Task: estimate the PBEsol result for bismuth at the hafnium position in hafnium zirconium nitride (HfZr4N4) (I4/m, #87) (substituted fraction x = 1/4).
Answer: density of states within about 0.4 eV of the Fermi level 0.367 states/eV per atom

Q: What does PBEsol give for antimony at the tin position (4-fold site) in strontium magnesium tin germanide (Sr2Mg4Sn3Ge) (C222, #21) (substituted fraction x = 1/9)?
A: The density of states within about 0.4 eV of the Fermi level is 0.237 states/eV per atom.

Q: What does PBEsol give for martensitic NbCo2Sn?
A: The density of states within about 0.4 eV of the Fermi level is 0.792 states/eV per atom, the spin polarisation near the Fermi level is -9.89 % and the largest spin moment on one atom is 0.622 μB.

Q: What does MS-B86bl give for HfTiPt2Se8 (P2/m)?
A: The density of states within about 0.4 eV of the Fermi level is 0.201 states/eV per atom.

Task: estimate the HSE12s result for neutral antisite copper on the aluminum sublattice in Heusler HfCu2Al (32-atom host supercell).
Answer: density of states within about 0.4 eV of the Fermi level 0.216 states/eV per atom

Task: estimate the r2SCAN+rVV10 result for palladium at the platinum position in intermetallic Sr6PtNi (P-31c, #163) (substituted fraction x = 1/4).
Answer: density of states within about 0.4 eV of the Fermi level 0.636 states/eV per atom

Q: What does r2SCAN give for neutral antisite copper on the scandium sublattice (12-fold site) in scandium copper silicide (Sc2Cu2Si3) (P2_1/m, #11) (28-atom host supercell)?
A: The density of states within about 0.4 eV of the Fermi level is 0.238 states/eV per atom.

Task: estimate the PBEsol result for a neutral Sn vacancy in Ba3SnN (P63/mmc) (30-atom cell).
Answer: density of states within about 0.4 eV of the Fermi level 0.676 states/eV per atom

Q: What does r2SCAN+D3(BJ)+SOC give for intermetallic Sr5InGa5 (P-6m2, #187)?
A: The density of states within about 0.4 eV of the Fermi level is 0.511 states/eV per atom.

Q: What does PBEsol give for tellurium at the antimony position (site 2 of 3) in Al2AsSb (Cm, #8) (substituted fraction x = 1/8) (remark: doubtful)?
A: The density of states within about 0.4 eV of the Fermi level is 0.304 states/eV per atom.

Q: What does HSE06 give for Sc2ZrGaN (P4/mmm)?
A: The density of states within about 0.4 eV of the Fermi level is 0.410 states/eV per atom.

Q: What does r2SCAN give for intermetallic Mg7Al (I4/mmm, #139) (remark: doubtful)?
A: The density of states within about 0.4 eV of the Fermi level is 0.417 states/eV per atom.

Q: What does PBEsol give for silver at the magnesium position in magnesium nickel antimonide (MgNi4Sb) (F-43m, #216) (substituted fraction x = 1/4)?
A: The density of states within about 0.4 eV of the Fermi level is 1.028 states/eV per atom.

Q: What does PBEsol give for a neutral vacancy on the gallium sublattice in intermetallic BaAuGa (P2_13, #198) (24-atom host supercell)?
A: The density of states within about 0.4 eV of the Fermi level is 0.567 states/eV per atom.

Task: estimate the WC result for In3AlGa2N5As (Cm, #8).
Answer: density of states within about 0.4 eV of the Fermi level 0.083 states/eV per atom

Q: What does PBEsol give for calcium aluminum silicide (Ca2Al3Si4) (P2_1, #4)?
A: The density of states within about 0.4 eV of the Fermi level is 0.372 states/eV per atom.